First-principles data

formula; theory; calculated energy gap [eV]; measured
wurtzite magnesium telluride; DD-r2SCANH with spin-orbit coupling; 3.91; band gap 3.49 eV (β, wurtzite, direct)